First-principles data

Mg2Ni3O8 in C2/m, (110) face, top layer O, then O and Mg, from the bulk band edges | r2SCAN+U | ionization potential 7.26 eV
Ba2Cd(HPO4)2(H2PO4)2 in P21/c, (001) face, top layer O, then O, Ba (out of BaO) and O, from the bulk band edges | DFT-r2SCAN | electron affinity 1.27 eV
monoclinic ZrO2 in P21/c, interstitial F next to interstitial F | DFT-HSE06 (remark: F_i can rearrange into a lower defect) | binding energy (positive if they attract) (F_i(-1) + F_i(-1) → F_i–F_i(-2)) -0.09 eV
UNi2B2C in I4/mmm, (112) face, top layer B, then UNi2C | DFT-r2SCAN | work function 3.80 eV
cesium selenocyanate in Pnma, (100) face, top layer Se, then CsC, from the bulk band edges | DFT-HSE06 | ionization potential 5.95 eV
La3NbO7 in Cmcm, (110) face, top layer a half-occupied layer of O, then O, from the bulk band edges | DFT-r2SCAN | electron affinity 2.34 eV
tellurium dioxide in C2/c, Cr dopant on a Te site (Cr_{Te}) | r2SCAN+rVV10 with HSE06 band edges | emission width at 300 K (electron capture at charge 0) 0.71 eV
TlLuTe2 in R-3m, missing Te atom (V_{Te}) | r2SCAN+rVV10 with HSE06 band edges (remark: further charges may be stable) | transition level above valence band (+2/+1) 0.01 eV | transition level below conduction band (+2/+1) 0.95 eV | transition level above valence band (+1/0) 0.27 eV | transition level below conduction band (+1/0) 0.69 eV
In4Sb3As in P-43m, dilute Ru solute | r2SCAN+rVV10 (remark: it replaces In; with a chemical potential of -0.4 eV for the replaced atom) | heat of solution from its element 1.72 eV
GeSiSe3 in C2/m, F dopant on a Se site (F_{Se}), crystallographic site 4i, (x, y, z) = (0.31, 0, 0.12) | r2SCAN+rVV10 with HSE06 band edges | transition level above valence band (+1/0) 0.70 eV | transition level below conduction band (+1/0) 0.84 eV | transition level above valence band (0/-1) 0.71 eV | transition level below conduction band (0/-1) 0.83 eV
CuTa4S8 in P-1 | r2SCAN+rVV10 | volume 18.5 Å³ per atom
AgAlTeSe in I212121, N dopant on a Se site (N_{Se}) | r2SCAN+rVV10 with HSE06 band edges | transition level above valence band (0/-1) 0.16 eV | transition level below conduction band (0/-1) 1.91 eV
Ag2InGaS4 in I-4, Ag vacancy, site 2c at 0 0.5 0.25 | DFT-HSE06 | transition level above valence band (0/-1) 0.10 eV | transition level below conduction band (0/-1) 1.73 eV
arsenopyrite-type RuSbTe in P21/c, (010) surface, ending in SbTe over 2 Ru, from the bulk band edges | DFT-HSE06 | ionization potential 5.12 eV
Mn2HfSe6 in C2/m | r2SCAN+rVV10 | exfoliation energy 19.8 meV/Å² | exfoliation energy 74 meV/atom | layer ionisation energy 5.40 eV
NaErS2 in R-3m, Zr dopant on an Er site (Zr_{Er}), growth conditions most conducive to defect formation | r2SCAN with HSE06 band edges (remark: further charges may be stable) | formation energy with Fermi level at valence band top (charge +1) -2.17 eV | formation energy with Fermi level at valence band top (charge 0) 0.21 eV | formation energy with Fermi level at valence band top (charge -1) 3.60 eV